{"compound": "HfZrO4", "space_group": "Pc", "system": "Ga on Hf's site next to W on Hf's site, an ordered alloy, in its lowest form at each charge", "method": "DFT-HSE06", "remark": "the supercell may bias an open shell's anisotropy; it may have changed its form; not checked against measurements", "CTL (+1/0) referenced to the valence band edge, +2% in-plane biaxial strain on (001) [eV]": 3.428}